PBEsol gives MoCo$_{5}$W$_{2}$ (Cmmm, no. 65) a mean Co–neighbor distance (8 nearest neighbors) of 2.551 Å.
PBEsol gives Ru$_{3}$CoNb$_{2}$Ti$_{2}$ (Fmmm, no. 69) a mean Co–neighbor distance (8 nearest neighbors) of 2.664 Å.